Pt$_{4}$MoZr (space group Pmmm) by DFT (PBEsol) → Debye temperature Θ$_{D}$ from the average sound velocity 340.0 K
Ga$_{2}$MgSe$_{3}$Te (space group P1) by SevenNet-0+D3(BJ) (machine-learned potential) → lowest ω$_{opt}$(Γ) (< 0 if imaginary) 69.49 cm^-1
ZnZr$_{4}$Hf (space group P4/mmm) by HSE06 hybrid DFT → density of states within about 0.2 eV of the Fermi energy 1.035 states/eV per atom
CaYCo$_{2}$Ge$_{2}$ (calcium yttrium cobalt germanide) (space group P-3m1) by DFT (PBEsol) → lowest ω$_{opt}$(Γ) (< 0 if imaginary) 103.4 cm^-1